Simulation summary

1. monoclinic Y5Ir2O12 (C2/m): vdW-DF-C09 total magnetic moment per atom 0.0 μ_B/atom
2. monoclinic MgMnBi2S4Br2 (C2/m): HSE06 hybrid DFT (remark: not the ground state) total magnetic moment per atom 0.5 μ_B/atom
3. monoclinic Na3SbCo2O6 (C2/m): DFT (PBEsol) total magnetic moment per atom 0.5 μ_B/atom
4. tetragonal Mn4Fe2PtNi3 (P4mm): WC total magnetic moment per atom 1.4 μ_B/atom
5. MnSe (P63/mmc), (11-20) surface, 9.4 Å film: r2SCAN meta-GGA (remark: not the ground state) total magnetic moment per atom 2.3 μ_B/atom
6. NaDySe2 (R-3m): HISS total magnetic moment per atom 1.2 μ_B/atom
7. Ni8Te (I4/mmm), (001) surface, 5.4 Å film: DFT (PBEsol) total magnetic moment per atom 0.4 μ_B/atom
8. monoclinic Hf2MoTi2S5Se5 (Cm): r2SCAN meta-GGA total magnetic moment per atom 0.1 μ_B/atom
9. orthorhombic AgCoF4 (Cmmm): vdW-DF2 (remark: not the ground state) total magnetic moment per atom 0.5 μ_B/atom
10. WCo (R-3m): HSE06 hybrid DFT total magnetic moment per atom 1.0 μ_B/atom
11. tetragonal ZrTi4Co (P4/mmm): HSE06 hybrid DFT total magnetic moment per atom 0.1 μ_B/atom
12. hexagonal Hf2Mn3Ga (P63/mmc), (10-10) face, 8.5 Å film: DFT (PBEsol) total magnetic moment per atom 0.3 μ_B/atom
13. monoclinic VSn2PtS8 (Cm), 2D form, 2 layers: r²SCAN+D3(BJ) total magnetic moment per atom 0.1 μ_B/atom
14. hexagonal rubidium nickel tribromide (P63/mmc), (11-20) face, 14.5 Å film: HSEsol (remark: not the ground state) total magnetic moment per atom 0.4 μ_B/atom
15. KUF6 (R-3), (11-20) surface, 3.8 Å film: DFT (PBEsol) total magnetic moment per atom 0.1 μ_B/atom
16. BaMnF6 (R-3m): AM05 total magnetic moment per atom 0.4 μ_B/atom
17. monoclinic FeCoAu4 (Pm): BEEF-vdW total magnetic moment per atom 0.8 μ_B/atom
18. Ti2FeAl3 (P63/mmc), (10-10) surface, 13.1 Å film: DFT (PBEsol) total magnetic moment per atom 0.1 μ_B/atom
19. DyHg (Pm-3m): MS0 total magnetic moment per atom 2.3 μ_B/atom
20. orthorhombic Mn5Ga6 (Immm): HSE06 hybrid DFT total magnetic moment per atom 1.7 μ_B/atom
21. tetragonal Ga3Fe5N (I4mm): OFR2 total magnetic moment per atom 0.4 μ_B/atom
22. trigonal Mg2VI6 (P-31m), 2D form, 1 layer: HSE12 total magnetic moment per atom 0.3 μ_B/atom
23. tetragonal Co2Pt3Cu (P4/mmm), (110) face, 7.6 Å film: EV93 total magnetic moment per atom 0.8 μ_B/atom
24. rhombohedral CoPt2Cu (R3m), (11-20) face, 4.0 Å film: HSE06 hybrid DFT total magnetic moment per atom 0.8 μ_B/atom
25. orthorhombic uranium diarsenide (Pnma), (010) face, 7.6 Å film: DFT (PBEsol) total magnetic moment per atom 0.7 μ_B/atom
26. orthorhombic Fe3B4 (Immm): GAM total magnetic moment per atom 0.7 μ_B/atom
27. K3ReH6 (Fm-3m), (110) surface, 6.0 Å film: DFT (PBEsol) total magnetic moment per atom 0.2 μ_B/atom
28. tetragonal Rh5CoAl4 (P4/mmm), (110) face, 8.3 Å film: N12 total magnetic moment per atom 0.3 μ_B/atom
29. tetragonal Mn3Co5Ni2 (P4/mmm), (110) face, 3.4 Å film: DFT-LDA (remark: not the ground state) total magnetic moment per atom 2.1 μ_B/atom
30. rhombohedral CoNiCu3 (R3m), (11-20) face, 5.0 Å film: DFT (PBEsol) total magnetic moment per atom 0.4 μ_B/atom
31. orthorhombic Fe6Co6NiPt (Amm2): r2SCAN meta-GGA total magnetic moment per atom 2.1 μ_B/atom
32. tetragonal MgCo5Ga4 (P4/mmm), (110) face, 8.1 Å film: r2SCAN meta-GGA (remark: doubtful) total magnetic moment per atom 0.4 μ_B/atom